LAK predicts that Ba1 In2 Pt1 (Cmcm, #63) (r2SCAN-optimized geometry with lattice parameters a < c < b) has an a-axis ρ₀λ figure of merit in the constant-mean-free-path approximation of 23.4 ×10⁻¹⁶ Ω m², a ρ₀λ product along b (constant mean free path approximation) of 24.6 ×10⁻¹⁶ Ω m², a resistivity–mean free path product for transport along c, constant-λ approximation of 19.0 ×10⁻¹⁶ Ω m² and a ρ×λ figure of merit (constant mean free path, from the isotropic average of the conductivity tensor) of 22.1 ×10⁻¹⁶ Ω m².

DFT (PBEsol) predicts that ZrTiTe4 (P2/m) (r2SCAN structure, axes b < c < a) (remark: without dispersion, so weakly bound layers or chains may lie too far apart) has a ρ×λ figure of merit (constant mean free path, from the isotropic average of the conductivity tensor) of 37.7 ×10⁻¹⁶ Ω m².

HSE06 hybrid DFT gives Cu3Au-type NaPb₃ (cell and coordinates from the r²SCAN meta-GGA) a product of bulk resistivity and electron mean free path, ρ₀λ, for constant mean free path of 10.1 ×10⁻¹⁶ Ω m².

r2SCAN meta-GGA gives Au5 In1 K3 (Imma, #74) (r2SCAN-optimized geometry with lattice parameters a < c < b) an a-axis ρ₀λ figure of merit in the constant-mean-free-path approximation of 27.5 ×10⁻¹⁶ Ω m², a ρ₀λ product along b (constant mean free path approximation) of 44.6 ×10⁻¹⁶ Ω m², a resistivity–mean free path product for transport along c, constant-λ approximation of 47.7 ×10⁻¹⁶ Ω m² and a ρ×λ figure of merit (constant mean free path, from the isotropic average of the conductivity tensor) of 37.6 ×10⁻¹⁶ Ω m².